BEEF-vdW predicts that a (110)-oriented surface of CrIrAl<sub>2</sub> (Fm-3m, cubic) (film thickness 8.5 Å) has a vacuum work function of 4.9 eV.

r2SCAN meta-GGA gives a (110)-oriented surface of TiCrIrZn (F-43m, cubic) (film thickness 4.3 Å) (remark: doubtful) a vacuum work function of 4.2 eV.

HSE06 hybrid DFT predicts that a slab model of the (11-20) surface of La<sub>2</sub>Rh (roughly 8 Å in thickness, outermost La sites occupied by Y) has a vacuum work function of 3.3 eV.

vdW-DF2 predicts that a (110) film of AuAg8 (about 12 Å thick ({100} on the underlying cubic axes), with Cd for the outermost Ag) has a vacuum work function of 4.5 eV.

DFT (PBEsol) predicts that the (100) surface of Mn2Fe5Al (I4/mmm) (5.8 Å film) (remark: doubtful) has a vacuum work function of 4.9 eV.

r2SCAN meta-GGA gives a slab model of the (11-20) surface of AgCu<sub>2</sub> (thickness ≈ 8 Å, indexed as {211} in the underlying cubic cell, Pt substituted for the outermost Ag) (remark: doubtful) a vacuum work function of 4.7 eV.

DFT-LDA gives a (110)-oriented surface of IrCuAl<sub>2</sub> (Cmme, orthorhombic) (film thickness 8.6 Å) a vacuum work function of 5.0 eV.

r²SCAN+SOC predicts that a (10-10)-oriented surface of Nb<sub>3</sub>W<sub>2</sub>Mo<sub>4</sub> (P-3m1, trigonal) (film thickness 11.7 Å) has a vacuum work function of 3.9 eV.